Computed values

Crystal & Space group & Case & Theory & Remark & Result \\
\hline
amorphous In-Ga-Zn oxide (In:Ga:Zn = 1:2:1) & - & O atom (bonded to 3 Ga; 3.35 Å from the defect) at interstitial H (charge -1; as H on metal; nearest metals Zn at 1.6 Å, Ga at 1.8 Å, Ga at 2.6 Å, Ga at 3.2 Å and In at 3.2 Å) & DFT-r2SCAN & such values missed their lab check; a learned potential made the glass; usually not the lowest form at this charge; includes a lasting rearrangement of the glass & C_Q(¹⁷O) 4.62 MHz; EFG tensor asymmetry 0.64 \\
oxidation of the Ge–Ge bond in the germanium cluster model Ge(GeH₃)₂(OH)–GeH₃ by ClO⁻ in aqueous solution & - & 3 extra explicit H2O, [etchant] = 1 M, multistep oxidation, not the lowest path found & PBE0-D3(BJ)/SMD//B3LYP-D4 & this method missed its lab check; rough, as a constrained structure stands in for a saddle; only the oxidant's O transfer was searched, and its Cl transfer may be much faster; ωB97M-V's barriers for Ge and SiGe are far above those from measured etch rates & overall free-energy barrier ΔG‡ (25 °C, largest climb from the reactants or any earlier minimum) 85.2 kJ mol⁻¹ \\
O vacancy near the interface between amorphous Al₂O₃ and monolayer MoS₂, Al₂O₃ on top & - & at a depth of 1.5 Å in amorphous Al₂O₃ from interface 1 & TASK & one site in one model; shallow levels aren't counted; includes a wider rearrangement of the stack; a lower structure may be missing & stable net charge for a Fermi energy anywhere between the band edges of the MoS₂ monolayer 2 e \\
zinc-blende GaAs & F-43m & vanadium (V, which isn't a vacancy) on Ga's site, charge -1, spin 3/2, about C3v symmetry, nucleus: As with 3 Ga at 2.42 Å and 1 V at 2.50 Å, 2.5 Å from the atom with the most spin & PBEsol on HSE06 geometries & - & quadrupole coupling constant e²qQ/h of ⁷⁵As -103 MHz; site spin magnetisation (Voronoi-cell integration) -0.002 electrons \\
GeS₂ (amorphous) & - & reaction Ge-S + HBr → Ge-Br + H-S of one molecule with one Ge-S bond, attack at the Ge of one GeS4 unit, 2.27 Å bond taken as typical, leaving S shared by 2 Ge with a bridging angle of 82° & r2SCAN+rVV10 & barely checked against measurements; a learned potential made the glass; probably about 0.2 eV too low, to judge by coupled cluster on molecules & barrier height ΔE‡ relative to the infinitely separated molecule and glass 0.74 eV; transition-state energy above the molecule's lowest state beside the bond 1.08 eV \\
HfZrO4 & Pc & Si on Hf's site next to Ta on Hf's site, polar orthorhombic phase, Hf and Zr in alternate (001) planes, charge +1, C1 symmetry, local vibrational mode: the highest of 3, mainly a stretch of O-Si & PBEsol at r2SCAN's lattice & its lab check passed, but had no case like this & harm. freq. 844 cm-1 \\
4H-SiC & P6₃mc, no. 186 & N on the C site neighboring Cl on the C site, 4H polytype, charge -1, spin 1/2, on the hexagonal site of C and the hexagonal site of C, about C1 symmetry, nucleus: C with 4 Si at 1.84 to 1.90 Å, 1.84 Å from the atom with the most spin & r2SCAN on HSE06 geometries & - & site spin magnetisation (Voronoi-cell integration) 0.031 electrons \\
adsorbate-free Ge(100) with buckled Ge-Ge dimers in a p(2×2) arrangement & - & surface Ge atom (bonded to 3 Ge, and to Cl of the adsorbate; 0.7 Å below the adsorbate-free surface's top heavy atom) beside intact adsorbed Si2Cl6, adsorption density 0.78 nm⁻² & r2SCAN+rVV10 & at best metastable, as a reacted form is lower & shortest Ge-Ge bond distance 2.46 Å; longest Ge–Ge bond 2.51 Å; surface–adsorbate Ge–Cl bond length 2.50 Å \\
hydroxyl-terminated wurtzite ZnO(0001) with bridging OH at a surface density of 5.6 nm⁻² & - & surface O atom (bonded to H and Zn; accepting an H bond from O; 0.6 Å above the adsorbate-free surface's top heavy atom) beside intact adsorbed Si2H6, adsorption density 0.92 nm⁻² & r2SCAN ΔSCF on r2SCAN+rVV10 geometries & its lab check passed, but had no case like this; the slab has an unscreened polarization field; at best metastable, as a reacted form is lower; a bond of the surface opens & ΔBE_final(O 1s) vs. substrate peak 1.30 eV \\
diffusion of the interstitial N along the coincidence interface of Al-terminated θ-CuAl2(001) with Ta-terminated WC-type TaN(0001) & - & 3:15 coincidence cell, rotation angle 15°, TaN strained by 0.1% and -3.7% & RPBE & the same calculation in r2SCAN missed its lab check; an idealized interface; some host atoms leave their sites in the lowest form & defect segregation energy, E_seg, from the CuAl₂ bulk to the boundary (negative for attraction) -0.48 eV \\
Sr,Mo-codoped polar orthorhombic ZrO₂ (Pca2₁) with 6.25% Sr and 6.25% Mo on the cation sites & - & no applied stress, one quasirandom Zr₂₈Sr₂Mo₂O₆₄ supercell, single-domain homogeneous reversal, Pbcm-mediated, O crossing from one side of the cation planes to the other & r2SCAN+rVV10 & - & cell volume per cation at the saddle point 33.63 Å3; theoretical band gap Eg (at the transition state) 2.24 eV \\
the aqueous cleavage of the Si-Si bond of Si(SiH3)F2-SiH3 (a cluster model of silicon) by water & - & no further explicit waters, etchant at 1 mol/L, direct path with no adduct & PBE0-D3(BJ)/SMD//B3LYP-D4 & this method missed its lab check; the change with temperature is unreliable & decadic logarithm of the Eyring–Polanyi rate per bond in s⁻¹ at 80 °C in neat water -8.3; decadic logarithm of the Eyring–Polanyi rate per bond in s⁻¹ at 160 °C in neat water -5.2 \\
clean Rh(111) & - & band of the rock of CH3 bonded to C (mixed with the twist of CH2 bonded to C and Rh; the 4th highest in wavenumber of 4 such; one mode per cell) at the reacting site after the step ZnEt2 → ZnEt* + Et*, 1.0 nm² supercell & r2SCAN+rVV10 & not checked against measurements; the product may have lower forms & surface-normal component of the infrared intensity per cell 0.1 km/mol \\
overall reaction ZrBr₄(g) + 4 SiH₃N(CH₃)₂(g) = ZrSi₂(s) + 4 CH₃NCH₂(g) + 2 SiBr₂(g) + 8 H₂(g) & - & - & r2SCAN+rVV10//rev-vdW-DF2 & this method missed its lab check, putting depositions too far uphill & reaction energy without zero-point or thermal corrections 10.15 eV; reaction free energy at 200 °C with each gas at 1 bar 3.72 eV; reaction free energy at 300 °C with each gas at 1 bar 2.59 eV; reaction free energy at 400 °C with each gas at 1 bar 1.45 eV \\
wurtzite AlN co-doped with Li (8.33% of cation sites) and Hf (16.7% of cation sites) & - & stress-free, single Al₃₆Hf₈Li₄N₄₈ special quasirandom structure, lowest-barrier path found without constraints for polarization reversal in 48 formula units & DFT-r2SCAN & not checked against measurements & transition-state energy for polarization switching, relative to the initial polar state 65.0 meV per formula unit \\
rhombohedral LaAlO₃ & - & Al vacancy, spin state with total moment 3 μB for defect charge +2 and 2 μB for defect charge +1 & DFT-r2SCAN & the same atoms are lower as another defect; the spin is unsure; this method missed its lab check & (2+/+) double donor level above the valence band 0.00 eV; (2+/+) double donor level below the conduction band 4.39 eV \\
GaN (P63mc) with In on 1.39% of the Ga sites (6.1×10²⁰ cm⁻³) & - & periodic array of neutral dopants, at the undoped r2SCAN lattice, no spin-orbit coupling & DFT-r2SCAN & the same calculation in HSE06 missed its lab check & theoretical bandgap shift upon doping, measured between the host-like band edges -0.022 eV \\
W(100) surface carrying 2.5 adsorbed fluorine atoms per nm², with no termination before adsorption & - & reaction F(g) → F(surface), surface unit cell of 0.80 nm² & rev-vdW-DF2//r2SCAN+rVV10 & r2SCAN+rVV10 missed its lab check; r2SCAN+rVV10's magnetism here may be an artefact & mean reaction energy between zero coverage and this coverage -5.67 eV \\
cubic diamond (C) & - & substitutional O atom, charge state -2 & r2SCAN + T-matrix & not checked against measurements & lowest frequency of resonant phonon scattering, identified from phase shifts, sharp or broad 8.4 THz \\
cubic ZnS (F-43m) containing 1.6×10²¹ cm⁻³ substitutional Ga on Zn sites (6.25% site fraction) & - & periodic charge-neutral doping, pristine r2SCAN lattice constants, SOC not included & TASK on r2SCAN geometries & not checked against measurements & mean energy of the minority-spin Ga s level in the conduction band (above the valence band edge) 3.84 eV; bottom of the minority-spin Ga s level in the conduction band (above the valence band edge) 3.58 eV; top of the minority-spin Ga s level in the conduction band (above the valence band edge) 3.90 eV; filling of the minority-spin Ga s level in the conduction band 0.0 %; share on Ga of the minority-spin Ga s level in the conduction band 44 % \\
CH₃O(ads) on PhEt/Mo(321) (PhEt coverage 1.2 nm⁻²) & - & 1.67 nm² cell, PhEt: ethylbenzene & RPBE//rev-vdW-DF2 & the same calculation in rev-vdW-DF2 missed its lab check on clean surfaces & formation energy relative to CH₄(g), H₂O(g) and H₂(g) -0.07 eV \\
amorphous SiO₂ surface carrying 4.1 × 10¹⁴ OH/cm² & - & band of the O-H stretch of weakly hydrogen-bonded OH bonded to Si (one mode per cell) at the reacting site before the step O-H* + (O)2Hf(C5H5)(NMe2)* → (O)3Hf(C5H5)* + HNMe2 (earlier: HfCp(NMe2)3 binds at O-H and loses NMe2 as HNMe2, then the grafted group loses NMe2 as HNMe2 to another O-H), 1.5 nm² supercell & DFT-PBEsol & not checked against measurements; one small patch, and a learned potential made the glass & surface-normal component of the infrared intensity per cell 0.0 km/mol \\
alpha-Al2O3 & R-3c & La on Al's site next to Y on Al's site, charge -1, spin 1/2, about C1 symmetry, nucleus: O with 3 Al at 1.80 to 2.00 Å and 1 La at 2.43 Å, 3.09 Å from the atom with the most spin & PBEsol on HSE06 geometries & - & isotropic ¹⁷O HFCC -62.7 MHz; anisotropic ¹⁷O hyperfine coupling constant b (A∥ = a + 2b) -2.59 MHz; ¹⁷O quadrupolar coupling constant CQ 3.59 MHz; site spin magnetisation (Voronoi-cell integration) 0.052 electrons \\
wurtzite AlN & P6₃mc, no. 186 & Hf on the Al site, spin state with total moment 0 μB for defect charge +1 and 1 μB for defect charge 0 & HISS & the carrier changes its orbital on the way; such barriers missed their lab check, and real ones can be far lower & non-radiative electron-capture barrier by Marcus theory, starting from charge state +1 0.00 eV \\